Computed values

1. tetragonal Ga2In2AuAg3Te8 (P-4, #81), temperature: 900, bands: hse06, carriers: holes, doping: 19: derived from AMSET without the carriers' screening of phonons (r2SCAN's bands fitted to HSE06's, with spin-orbit coupling), and from the phonons' Boltzmann equation (r2SCAN+rVV10) peak figure of merit with holes at 900 K for the lattice scaled from 300 K 3.73
2. monoclinic GaRbP2 (P2_1, #4), temperature: 300: derived from AMSET without the carriers' screening of phonons (r2SCAN's bands fitted to HSE06's, with spin-orbit coupling), and from the phonons' Boltzmann equation (r2SCAN) peak figure of merit with holes at 900 K for the lattice scaled from 300 K 0.85